the reaction CF3C(O)2CC(CF3)O* → CC(CF3)O* + CF3C(O)O* on Rh(211)
functional: RPBE//rev-vdW-DF2
remark: not checked against measurements
reaction energy for separately adsorbed reactants and products: -2.61 eV